DFT results

## IrRhNiAl3 in P4mm, tetragonal
PET-OMat-S (machine-learned potential) results
E_form: -0.89 eV/atom

## PtNiSi2 in Pm, monoclinic
RPBE results
E_form: -0.52 eV/atom

## GePb3C3Sn in P3m1, trigonal
r2SCAN+rVV10 results
remark: doubtful: it includes the strain energy of another functional's geometry
E_form: 1.11 eV/atom

## Ta2MoC3 in C2/m, monoclinic
DFT-LDA results
E_form: -0.42 eV/atom

## CdMg2Zn2O5 in Cm, monoclinic
SevenNet-0 (machine-learned potential) results
E_form: -1.84 eV/atom

## RuIr2NiSi8 in P2/m
DFT (r2SCAN) results
E_form: -0.43 eV/atom

## Zr6CN5 in Cmmm, orthorhombic
DFT (PBE) results
remark: doubtful: it includes the strain energy of another functional's geometry
E_form: -1.82 eV/atom

## Os2Ru2GeSn3 in P1
DFT (PBE) results
E_form: 0.31 eV/atom

## 4H-SiC in P63mc
PBE+D4 results
remark: doubtful: it includes the strain energy of another functional's geometry
E_form: -0.34 eV/atom
experimental value: formation enthalpy -66.6 kJ/mol (4H)

## Co3Ag3Cu3In2Pd in P3m1, trigonal
MACE-MPA-0 (machine-learned potential) results
E_form: 0.18 eV/atom

## Ru2GeSi in P21
DFT (PBE) results
remark: doubtful: it includes the strain energy of another functional's geometry
E_form: -0.41 eV/atom

## Pb4SSe2Te in Cm, monoclinic, two-dimensional crystal, 1 layer
WC results
remark: doubtful: it includes the strain energy of another functional's geometry
E_form: -0.37 eV/atom

## Rb2AgInCl6 double perovskite in Fm-3m
revPBE+D3(BJ) results
E_form: -1.53 eV/atom

## chalcopyrite CdGeAs2 in I-42d
SCAN results
E_form: -0.12 eV/atom
experimental value: formation enthalpy -64.8 kJ/mol, or -0.168 eV/atom

## Tl3InGa2C3 in P-62m, hexagonal
DFT (PBEsol) results
E_form: 0.82 eV/atom

## Tl2ZnICl3 in P21, monoclinic
SCAN results
remark: doubtful: it includes the strain energy of another functional's geometry
E_form: -1.12 eV/atom

## Be3Zn3Se3Te2S in P31m, trigonal
DFT (PBEsol) results
E_form: -0.57 eV/atom

## Zn5S4Te in I-4m2, tetragonal
r2SCAN+D3(BJ) results
remark: doubtful: it includes the strain energy of another functional's geometry
E_form: -0.88 eV/atom

## Co2P in Pnma, orthorhombic
DFT (r2SCAN) results
remark: doubtful: it includes the strain energy of another functional's geometry
E_form: -0.36 eV/atom
experimental value: formation enthalpy -46.9 kcal/mol (298 K)

## Ti5VC6 in C2/m
DFT (PBEsol) results
E_form: -0.86 eV/atom

## Cu2InAlO4 in R-3m, rhombohedral
RPBE+D3 results
remark: doubtful: it includes the strain energy of another functional's geometry
E_form: -1.45 eV/atom

## Mo2Se2TeS, sheet
DFT (PBEsol) results
remark: doubtful: it includes the strain energy of another functional's geometry
E_form: -0.52 eV/atom

## In2AlSb2As in P3m1, trigonal
MACE-MPA-0 (machine-learned potential) results
E_form: -0.17 eV/atom

## spinel ZnGa2O4 in Fd-3m
PBE+D3 results
remark: doubtful: it includes the strain energy of another functional's geometry
E_form: -1.86 eV/atom